| Crystal | Space group | Method | Result |
|---|---|---|---|
| ZnAg<sub>2</sub>Cl<sub>4</sub> | Pmn2<sub>1</sub> | r²SCAN, static, by perturbation theory | static powder SHG coefficient 1.13 pm/V; maximum static nonlinear optical coefficient d over all directions for parallel polarisations 1.69 pm/V |
| Sm<sub>4</sub>O<sub>4</sub>S<sub>3</sub> | Amm2 | r²SCAN, of the electrons alone, at long wavelengths | index of refraction 2.340; birefringence 0.478 |